compound, space group, case, theory, remark, ΔE_sub [eV]
Ta2Co, I4/mcm, "lead incorporated on the cobalt sublattice, 1 in 8", PET-OMat-S (machine-learned potential), -, 3.15
Mg2IrInO6, R3, "iron incorporated on the iridium sublattice, 1 in 4", optB88-vdW, not the ground state; doubtful: it includes the strain energy of another functional's geometry, -1.40
In2GaP2As, Cm, "germanium incorporated on the phosphorus sublattice (site 2 of 4), 1 in 12", HSE06, doubtful: it includes the strain energy of another functional's geometry, 1.95
BaZn3P3, Pm-3n, "Cd substituting for Zn, 1 in 12", HSE06, -, 0.56
Zr4ZnInC2, P-6m2, "Au substituting for Zn, 1 in 4", r2SCAN, -, -0.76
LaThPt4Si4, C2/m, "gallium incorporated on the silicon sublattice (site 2 of 2), 1 in 12", MS-PBEl, doubtful: it includes the strain energy of another functional's geometry, 0.10
WPd3Cu2, P4/mmm, "titanium incorporated on the tungsten sublattice, 1 in 4", PBEsol, doubtful, -1.14
Ca3Pt2Ga9, C2/m, "Mg substituting for Ca (16-fold site), 1 in 6", PBEsol, -, 1.71